Calculations on a surface W atom (bonded to 2 O and 10 W, and to S of the adsorbate; 1.2 Å below the adsorbate-free surface's top heavy atom) beside the adsorbed product of the step H2S → SH* + H* (H2S dissociates at a bond to H) on W(110) surface with a 1/2 ML (2×1) oxygen overlayer in threefold sites (coverage 0.88 per nm²) with r²SCAN on r²SCAN+rVV10 geometries (remark: the product may have lower forms) yield a Bader charge of W (ground state) of 0.69 e and a Bader charge of W (with the core hole, counting its charge) of 0.15 e.